Computed values

r²SCAN+rVV10 gives wurtzite AlN co-doped with Zn (16.7% of cation sites) and Ge (16.7% of cation sites) (zero pressure, one Al32Zn8Ge8N48 SQS) (remark: this method missed its lab check) a k_t² of 3.6 %. r2SCAN gives wurtzite AlN co-doped with Ca (16.7% of cation sites) and Hf (16.7% of cation sites) ((0001) film, biaxial strain ε = +3%, one quasi-random cation arrangement in an Al32Ca8Hf8N48 cell) (remark: the same calculation in r2SCAN+rVV10 missed its lab check) a k_t² of 21.8 %. HSE06 predicts that wurtzite Al0.75Sc0.25N with 6.25% Be on the cation sublattice compensated by V_N on 2.08% of N sites (zero pressure, one Al33Sc12Be3N47 SQS) (remark: the same calculation in r2SCAN+rVV10 missed its lab check) has a k_t² of 15.2 %. HSE06 gives wurtzite AlN with C on 2.08% of the anion sites and O on 2.08% of the anion sites (stress-free, Al48CN46O cell) (remark: the same calculation in r2SCAN+rVV10 missed its lab check) a k_t² of 5.9 %. r2SCAN predicts that w-AlN:Gd with Gd at 16.7% of cation sites ((0001) film, biaxial strain ε = +3%, one quasi-random cation arrangement in an Al40Gd8N48 cell) (remark: the same calculation in r2SCAN+rVV10 missed its lab check) has a k_t² of 13.8 %. r²SCAN+rVV10 gives wz-AlN with Y on 25% of all cation sites, ordered into alternate cation layers along c (supercell of Al36Y12N48, σ_ij = 0 for all components) (remark: this method missed its lab check) a k_t² of 7.4 %. LDA predicts that w-AlN:Y with Y at 25% of cation sites (zero pressure, one Al36Y12N48 SQS) (remark: the same calculation in r2SCAN+rVV10 missed its lab check) has a k_t² of 13.5 %. HSE06 gives wurtzite AlN co-doped with Be (16.7% of cation sites) and Ti (16.7% of cation sites) (zero pressure, one Al32Be8Ti8N48 SQS) (remark: the same calculation in r2SCAN+rVV10 missed its lab check) a k_t² of 14.3 %. r²SCAN+rVV10 predicts that wurtzite GaN co-doped with Ca (16.7% of cation sites) and Ta (8.33% of cation sites) (zero pressure, one Ga36Ca8Ta4N48 SQS) (remark: not checked against measurements) has a k_t² of 3.9 %. r2SCAN predicts that AlN in the wurtzite structure ((0001) film, equibiaxial strain -1% (tensile positive)) (remark: the same calculation in r2SCAN+rVV10 missed its lab check) has a k_t² of 4.8 %. HSE06 gives w-AlN:Er with Er at 25% of cation sites (zero pressure, one Al36Er12N48 SQS) (remark: the same calculation in r2SCAN+rVV10 missed its lab check) a k_t² of 11.9 %. LDA predicts that wurtzite GaN with Hf on 6.25% of the cation sites and compensating vacancies on 2.08% of the cation sites (stress-free, one quasi-random Ga44Hf3N48 cell) (remark: not checked against measurements) has a k_t² of 2.4 %. r2SCAN gives wurtzite Ga0.75Sc0.25N with B on 4.17% of the cation sites (stress-free, one quasi-random Ga34Sc12B2N48 cell) (remark: not checked against measurements) a k_t² of 5.5 %. LDA predicts that w-Al0.75Sc0.25N:La with La at 16.7% of cation sites ((0001) film, biaxial strain ε = -1%, one quasi-random cation arrangement in an Al28Sc12La8N48 cell) (remark: the same calculation in r2SCAN+rVV10 missed its lab check) has a k_t² of 10.8 %. PBEsol predicts that wz-Ga0.75Sc0.25N with O impurities on 12.5% of anion lattice sites, compensated by vacancies on 4.17% of cation lattice sites (zero pressure, one Ga34Sc12N42O6 SQS) (remark: not checked against measurements) has a k_t² of 7.4 %. r2SCAN gives w-Al0.67Sc0.33N:La with La at 8.33% of cation sites ((0001) film, biaxial strain ε = +2%, one quasi-random cation arrangement in an Al28Sc16La4N48 cell) (remark: the same calculation in r2SCAN+rVV10 missed its lab check) a k_t² of 23.7 %. r²SCAN+rVV10 predicts that w-AlN:Yb with Yb at 4.17% of cation sites (zero pressure, one Al46Yb2N48 SQS) (remark: this method missed its lab check) has a k_t² of 7.7 %. r2SCAN predicts that w-Al0.75Sc0.25N:Ga with Ga at 16.7% of cation sites ((0001) film, biaxial strain ε = +1%, one quasi-random cation arrangement in an Al28Sc12Ga8N48 cell) (remark: the same calculation in r2SCAN+rVV10 missed its lab check) has a k_t² of 15.8 %. r²SCAN+rVV10 gives wurtzite GaN co-doped with Sr (4.17% of cation sites) and Sn (4.17% of cation sites) (zero pressure, one Ga44Sr2Sn2N48 SQS) (remark: not checked against measurements) a k_t² of 2.0 %. LDA gives w-Al0.67Sc0.33N:Ga with Ga at 8.33% of cation sites ((0001) film, biaxial strain ε = +1%, one quasi-random cation arrangement in an Al28Sc16Ga4N48 cell) (remark: the same calculation in r2SCAN+rVV10 missed its lab check) a k_t² of 31.7 %. r²SCAN+rVV10 predicts that wurtzite Al0.75Sc0.25N with 18.8% Mg on the cation sublattice compensated by V_N on 6.25% of N sites (zero pressure, one Al27Sc12Mg9N45 SQS) (remark: this method missed its lab check) has a k_t² of 54.0 %. LDA gives wurtzite GaN co-doped with Mg (8.33% of cation sites) and Zr (8.33% of cation sites) ((0001) film, biaxial strain ε = -2%, one quasi-random cation arrangement in a Ga40Mg4Zr4N48 cell) (remark: not checked against measurements) a k_t² of 2.5 %. PBEsol gives w-GaN:B with B at 16.7% of cation sites ((0001) film, biaxial strain ε = 0%, one quasi-random cation arrangement in a Ga40B8N48 cell) (remark: not checked against measurements; functionals disagree widely) a k_t² of 0.3 %. LDA predicts that wurtzite ZnO with Li on 4.17% of the cation sites and B on 4.17% of the cation sites (stress-free, one quasi-random Zn44Li2B2O48 cell) (remark: not checked against measurements) has a k_t² of 7.1 %. LDA gives wurtzite ZnO with Ca on 33.3% of the cation sites (stress-free, one quasi-random Zn32Ca16O48 cell) (remark: not checked against measurements) a k_t² of 22.9 %. r2SCAN predicts that w-AlN:Sc with Sc at 25% of cation sites ((0001) film, biaxial strain ε = +2%, one quasi-random cation arrangement in an Al36Sc12N48 cell) (remark: the same calculation in r2SCAN+rVV10 missed its lab check) has a k_t² of 24.5 %. PBEsol predicts that wurtzite AlN with Ca on 4.17% of the cation sites and Hf on 4.17% of the cation sites (stress-free, one quasi-random Al44Ca2Hf2N48 cell) (remark: the same calculation in r2SCAN+rVV10 missed its lab check) has a k_t² of 10.1 %. r²SCAN+rVV10 predicts that wurtzite Al0.75Sc0.25N with Mg on 8.33% of the cation sites and Zr on 8.33% of the cation sites (stress-free, one quasi-random Al28Sc12Zr4Mg4N48 cell) (remark: this method missed its lab check) has a k_t² of 24.4 %. r²SCAN+rVV10 gives w-Al0.83Sc0.17N:Lu with Lu at 4.17% of cation sites (zero pressure, one Al38Sc8Lu2N48 SQS) (remark: this method missed its lab check) a k_t² of 12.7 %. PBEsol gives w-GaN:Lu with Lu at 8.33% of cation sites ((0001) film, biaxial strain ε = +3%, one quasi-random cation arrangement in a Ga44Lu4N48 cell) (remark: not checked against measurements) a k_t² of 7.1 %. HSE06 gives wurtzite GaN with 6.25% Zn on the cation sublattice compensated by V_N on 2.08% of N sites (zero pressure, one Ga45Zn3N47 SQS) (remark: not checked against measurements) a k_t² of 1.8 %. r²SCAN+rVV10 gives w-Al0.83Sc0.17N:Gd with Gd at 12.5% of cation sites (zero pressure, one Al34Sc8Gd6N48 SQS) (remark: this method missed its lab check) a k_t² of 14.8 %.